Task: estimate the r²SCAN result for a C-site vacancy with H added, near the interface of SiO2 on the polar faces of 4H-SiC (3.8 Å into the 4H-SiC from interface 1, the Si face, (0001), of 4H-SiC against SiO2) (remark: one site in one model; shallow levels aren't counted; the passivant doesn't stay bonded at the defect).
Answer: stable charge with the Fermi level at the VBM of 4H-SiC 3 e and stable charge with the Fermi level at the CBM of 4H-SiC -1 e